Calculated properties

Crystal	Functional	Result	expt.
cubic NaCl(100)/tetragonal SrO2(001) heterojunction	r2SCAN+rVV10 with HSE06 band edges	Ev(NaCl) - Ev(SrO2) -1.25 eV; Ec(NaCl) - Ec(SrO2) 0.736 eV	-
cubic ZnSe(110)/tetragonal AgAlS2(101) heterojunction	r2SCAN+rVV10 with HSE06 band edges	Ev(ZnSe) - Ev(AgAlS2) 0.396 eV; Ec(ZnSe) - Ec(AgAlS2) -0.455 eV	-
I41/amd ZrSiO4(100) on I41/amd YPO4(100)	r2SCAN+rVV10 with HSE06 band edges	Ev(ZrSiO4) - Ev(YPO4) 0.0690 eV; Ec(ZrSiO4) - Ec(YPO4) -1.31 eV	-
cubic Xe(111)/hexagonal BN(0001) heterojunction	r2SCAN+rVV10 with HSE06 band edges	Ev(Xe) - Ev(BN) -1.32 eV; Ec(Xe) - Ec(BN) 0.134 eV	-
TiO2(110) [P4_2/mnm]/cubic ZrO2(110) heterojunction	r2SCAN+rVV10 with HSE06 band edges	Ev(TiO2) - Ev(ZrO2) 0.248 eV; Ec(TiO2) - Ec(ZrO2) -1.37 eV	-
trigonal SiO2(10-10)/monoclinic Ta2O5(100) heterojunction	r2SCAN+rVV10 with HSE06 band edges	Ev(SiO2) - Ev(Ta2O5) -1.26 eV; Ec(SiO2) - Ec(Ta2O5) 1.92 eV	the interface of SiO2 with Ta2O5: conduction band offset 3.1 eV (in size, film)
cubic perovskite RbCaF3(100)/orthorhombic Si2CN4(100) heterojunction	r2SCAN+rVV10 with HSE06 band edges	Ev(RbCaF3) - Ev(Si2CN4) -2.38 eV; Ec(RbCaF3) - Ec(Si2CN4) 0.564 eV	-
Fm-3m LiCl(100) on P21/c ZnAs2(100)	r2SCAN+rVV10 with HSE06 band edges	Ev(LiCl) - Ev(ZnAs2) -3.93 eV; Ec(LiCl) - Ec(ZnAs2) 3.08 eV	-
tetragonal MgH2(101)/trigonal MgO2H2(0001) heterojunction	r2SCAN+rVV10 with HSE06 band edges	Ev(MgH2) - Ev(MgO2H2) -0.538 eV; Ec(MgH2) - Ec(MgO2H2) -2.20 eV	-
hexagonal CuAlO2(10-10)/cubic InP(100) heterojunction	r2SCAN+rVV10 with HSE06 band edges	Ev(CuAlO2) - Ev(InP) -0.770 eV; Ec(CuAlO2) - Ec(InP) 1.35 eV	-
I41/a CaWO4(001) on Fm-3m Cs2SnCl6(100)	r2SCAN+rVV10 with HSE06 band edges	Ev(CaWO4) - Ev(Cs2SnCl6) -1.25 eV; Ec(CaWO4) - Ec(Cs2SnCl6) 0.415 eV	-
P3121 AlPO4(10-10) on R-3 MnTiO3(01-12), fit 2	r2SCAN+rVV10 with HSE06 band edges	Ev(AlPO4) - Ev(MnTiO3) -4.12 eV; Ec(AlPO4) - Ec(MnTiO3) 0.367 eV	-